Simulation summary

When a defect pair of a Si vacancy and Ge-site P in zinc blende Si0.5Ge0.5 (F-43m) (chemically ordered alloy, most stable configuration at every charge state) is calculated with HSE06 (remark: it may have changed its form; not checked against measurements), the ΔE_form (-1% strain, uniaxial stress ∥ [110], q = +1, EF at VBM, most stable orientation) is -97 meV.